Simulation summary

BaF2 (space group P63/mmc), at 8 GPa / DFT-r2SCAN / volume change -9.456 %
SrSnSb2O8 (space group C2/m) / SevenNet-l3i5 (machine-learned potential) / heat of formation -1.60 eV atom⁻¹
β-BaHfP₂O₈ / SCAN / median optical excitation energy 11.94 eV
tetragonal CdSnTe₂ (space group P4/mmm, tetragonal) / PET-OMat-S (machine-learned potential) / shear modulus (VRH average) 20.88 GPa / isotropic Young's modulus in the Voigt–Reuss–Hill (VRH) scheme 53.66 GPa / elastic stiffness c11 67.48 GPa / elastic stiffness c12 37.84 GPa / elastic stiffness c13 20.22 GPa / elastic stiffness c33 83.03 GPa